| Crystal | Space group | System | Theory | Remark | Result |
|---|---|---|---|---|---|
| ReSSe | No. 160 | - | DFT (LDA) | - | mean density of states in a window of roughly ±0.2 eV centred on E_F 0.908 states/eV per atom; mean Fermi speed 2.635 10⁵ m/s |
| cobalt disilicide (CoSi2) | No. 191 | at p = 4 GPa | DFT-PBEsol | - | mean density of states in a window of roughly ±0.2 eV centred on E_F 0.927 states/eV per atom; mean Fermi speed 3.740 10⁵ m/s; H − H(P-3m1) 510.7 meV/atom |
| In2PSb | No. 160 | at p = 4 GPa | optB86b-vdW | doubtful | mean density of states in a window of roughly ±0.2 eV centred on E_F 0.038 states/eV per atom |
| Fe2AsCl | No. 187 | - | r²SCAN+rVV10 | - | mean density of states in a window of roughly ±0.2 eV centred on E_F 1.187 states/eV per atom; mean Fermi speed 1.836 10⁵ m/s; spin polarisation of the electronic states near the Fermi level -51.86 %; highest spin magnetic moment among all atomic sites 2.751 μ_B |
| LaBi3 | Pm-3m | - | DFT-PBE | - | mean density of states in a window of roughly ±0.2 eV centred on E_F 0.585 states/eV per atom |
| zinc-blende MnSe | F-43m | - | AM05 | not the ground state | mean density of states in a window of roughly ±0.2 eV centred on E_F 0.252 states/eV per atom; mean Fermi speed 1.771 10⁵ m/s; spin polarisation of the electronic states near the Fermi level -31.53 %; highest spin magnetic moment among all atomic sites 4.552 μ_B |
| Cu2FCl | P4/mmm | - | PBE+D3(BJ) | doubtful | mean density of states in a window of roughly ±0.2 eV centred on E_F 0.107 states/eV per atom |
| ZrTi4N5 | No. 166 | +1.6% (10-10) biaxial strain, out-of-plane dimension fixed | DFT-PBE | - | mean density of states in a window of roughly ±0.2 eV centred on E_F 0.446 states/eV per atom; strain energy E_s 9.754 meV/atom; mean in-plane stress (negative in compression) 9.550 GPa |
| WNbAl6 | No. 123 | - | DFT-PBEsol | - | mean density of states in a window of roughly ±0.2 eV centred on E_F 0.408 states/eV per atom |
| Pb2NbZrO6 | No. 225 | uniaxial ε_[110] = +1.5%, ε_⊥ = 0 | r²SCAN+rVV10 | - | mean density of states in a window of roughly ±0.2 eV centred on E_F 0.374 states/eV per atom; strain energy E_s 1.954 meV/atom; uniaxial normal stress (compression negative) 2.920 GPa |
| Ta2TiVC4 | C2/m | +2% uniaxial strain along [010] | DFT-PBEsol | - | mean density of states in a window of roughly ±0.2 eV centred on E_F 0.415 states/eV per atom; strain energy E_s 6.209 meV/atom; uniaxial normal stress (compression negative) 9.813 GPa |
| ReSTe | R3m | at 6 GPa | DFT (LDA) | - | mean density of states in a window of roughly ±0.2 eV centred on E_F 0.661 states/eV per atom; mean Fermi speed 3.724 10⁵ m/s |
| WMoC | No. 156 | uniaxial strain ε = -1.5% along [1-100] | MS2 | - | mean density of states in a window of roughly ±0.2 eV centred on E_F 0.468 states/eV per atom; mean Fermi speed 6.604 10⁵ m/s |
| TaPtAs2Cl2 | Pm | - | DFT (LDA) | - | mean density of states in a window of roughly ±0.2 eV centred on E_F 0.278 states/eV per atom |
| titanium monosilicide (TiSi) | No. 65 | -1.6% biaxial strain parallel to (010) | DFT-PBE | - | mean density of states in a window of roughly ±0.2 eV centred on E_F 0.597 states/eV per atom; strain energy E_s 4.896 meV/atom; mean in-plane stress (negative in compression) -3.428 GPa |
| HfTaNb2N4 | No. 10 | at p = 10 GPa | RPBE | - | mean density of states in a window of roughly ±0.2 eV centred on E_F 0.384 states/eV per atom |
| HfSnSe4 | - | 2D sheet | DFT (LDA) | - | mean density of states in a window of roughly ±0.2 eV centred on E_F 0.195 states/eV per atom |
| WTiO4 | No. 187 | keeping the WMoO4 lattice | DFT (LDA) | doubtful | mean density of states in a window of roughly ±0.2 eV centred on E_F 0.156 states/eV per atom |
| FeCo2Ni | No. 123 | uniaxial strain ε = +2% along [100] | MS2 | - | mean density of states in a window of roughly ±0.2 eV centred on E_F 0.586 states/eV per atom; mean Fermi speed 4.311 10⁵ m/s; spin polarisation of the electronic states near the Fermi level -50.10 %; highest spin magnetic moment among all atomic sites 2.725 μ_B |
| perovskite-type YRh3B | Pm-3m | - | DFT-PBE | - | mean density of states in a window of roughly ±0.2 eV centred on E_F 0.721 states/eV per atom |
| SnSi3CGe3 | Amm2 | +2% uniaxial strain along [010] | SCAN | - | mean density of states in a window of roughly ±0.2 eV centred on E_F 0.231 states/eV per atom |
| In2Bi | No. 194 | - | DFT-r2SCAN | doubtful | mean density of states in a window of roughly ±0.2 eV centred on E_F 0.354 states/eV per atom |
| Sr2BiNbO6 | No. 123 | - | DFT-r2SCAN | - | mean density of states in a window of roughly ±0.2 eV centred on E_F 0.128 states/eV per atom |
| rock-salt NbC | Fm-3m | +2.4% biaxial strain in the (001) plane | DFT-PBE | - | mean density of states in a window of roughly ±0.2 eV centred on E_F 0.391 states/eV per atom; mean Fermi speed 7.713 10⁵ m/s; strain energy E_s 26.76 meV/atom; mean in-plane stress (negative in compression) 15.55 GPa |